First-principles data

monoclinic Ge2 Sc2 Te5 in #12 / r2SCAN+rVV10 / density: 5.67 g/cc / decomposition energy (negative if stable): 57 meV/atom / atomisation energy per atom: 4.00 eV per atom
tetragonal Al2 Co2 Mn2 Sn2 Sr1 in #99 / r²SCAN / density: 6.06 g/cc / decomposition energy (negative if stable): 214 meV/atom / atomisation energy per atom: 3.74 eV per atom / density of states at the Fermi level: 0.43 per eV per atom
trigonal Co1 Ge1 N1 S2 in #147 / r2SCAN+rVV10 / density: 5.17 g/cc / decomposition energy (negative if stable): 167 meV/atom / atomisation energy per atom: 4.25 eV per atom
triclinic Mo1 N5 Ta2 in #2 / r²SCAN / density: 8.73 g/cc / decomposition energy (negative if stable): 200 meV/atom / atomisation energy per atom: 6.50 eV per atom / density of states at the Fermi level: 0.29 per eV per atom